First-principles data

[HSE] rhombohedral TaLaSr₂O₆ in R3̄, #148, lattice fixed to that of Ba₂LaTaO₆: calculated minimum direct band gap = 5.417 eV
[HSE] orthorhombic Be₃Hg₂S₂Te₃ in Imm2, #44: calculated minimum direct band gap = 0.831 eV
[SevenNet-0+D3(BJ) (machine-learned potential)] trigonal Al₂GaBP₄ in P3m1, #156, +1.5% (0001) biaxial strain: volume per atom = 18.1 A^3/atom
[EV93] rhombohedral SrBaNF in R3m, #160: me* = 0.83 m_0
[GGA-PBEsol] tetragonal InLuOSe₂ in P4/nmm, #129: D_calc = 7.616 g/cc, mean nearest-neighbor separation = 2.450 Å, lattice constant a = 3.874 Å, unit-cell parameter c = 13.48 Å, mean Lu-site bond distance (CN = 4) = 2.210 Å
[HISS] triclinic AlInCu₂S₂Se₂ in P1, #1: lowest Γ-point phonon frequency excluding acoustic modes (imaginary reported as negative) = 69.84 cm^-1
[r²SCAN] BaZrAsPO8 in Cm, -0.8% biaxial strain in the (001) plane: average ε∞ = 3.007, directionally averaged long-wavelength refractive index = 1.734
[r²SCAN] Au2InAlS2Se2 in C2, -2% biaxial strain in the (010) plane: volume per atom = 24.5 A^3/atom